Calculated properties

formula	space group	method	result
orthorhombic Ba3Ag9Zn2	#71	DFT-r2SCAN	atomic volume 24.6 Å³/atom
Fe2IrGe	F-43m	DFT-r2SCAN	saturation magnetization 1.26 T; Fermi-level spin polarization -22 %
Sr2Ag2AsP	P-6m2	DFT-r2SCAN	effective mass of conduction electrons within the a–b plane 0.042 m_0; m_e*[001] 0.32 m_0
CsMnInBr4	P21/m	r²SCAN+U+rVV10	density of states effective mass for electrons 2.1 m_0; CB effective density of states at room temperature 7.6e+19 per cm³; CB1–CB2 separation within the CBM spin channel 0.18 eV; hole effective mass 1.1 m_0; hole density-of-states effective mass 1.9 m_0; valence band effective density of states N_v at room temperature 6.8e+19 per cm³
orthorhombic V6Mo5Al	#71	DFT-r2SCAN	occupation n_3d per V atom 3.9; barycentre of the filled part of the V 3d band referenced to the Fermi energy -1.73 eV; occupation n_4d per Mo atom 5.4; barycentre of the filled part of the Mo 4d band referenced to the Fermi energy -2.24 eV; occupation n_3p per Al atom 2.5; barycentre of the filled part of the Al 3p band referenced to the Fermi energy -2.93 eV
Mg5Hf	P4/mmm	DFT-r2SCAN	minimum Mg–Hf interatomic distance 3.12 Å; NN Mg–Mg separation 3.13 Å
orthorhombic Ba2MgUSe5	#36	r²SCAN+rVV10	occupation n_5p per Ba atom 6.0; occupied Ba 5p band centre relative to the VBM -13.02 eV; occupation n_6d per U atom 2.4; occupation n_5f per U atom 2.9; occupied U 5f band centre relative to the VBM -0.95 eV; occupation n_4p per Se atom 5.0
hexagonal Hf4GaSnC2	#187	DFT-r2SCAN	Hf 5d partial density of states at the Fermi level per eV per Hf atom 0.39; Ga 4s partial density of states at the Fermi level per eV per Ga atom 0.018; Ga 4p partial density of states at the Fermi level per eV per Ga atom 0.17; Sn 5s partial density of states at the Fermi level per eV per Sn atom 0.017; Sn 5p partial density of states at the Fermi level per eV per Sn atom 0.16; C 2p partial density of states at the Fermi level per eV per C atom 0.035